DFT results

Q: What does r²SCAN give for a sheet of Ge3TeSeS4 (on the lattice of Sn3TeSeS4) (remark: doubtful)?
A: The electron affinity is 5.78 eV.

Task: estimate the PBEsol result for monoclinic AgTeO3 [P2_1/m] (remark: doubtful).
Answer: hole mass (harmonic mean over directions) 2.221 m_e

Task: estimate the r²SCAN result for rhombohedral Zr2Ta3Cr [R-3m] (uniaxial strain ε = +1.2% along [1-100]).
Answer: calculated band gap 0.00 eV

Task: estimate the r²SCAN result for monoclinic Ca4PtAg [C2/c] ((001) in-plane biaxial strain of +2.4%).
Answer: density of states within about 0.4 eV of the Fermi level 0.614 states/eV per atom, energy relative to the unstrained cell 5.733 meV/atom and mean in-plane stress, positive in tension 1.274 GPa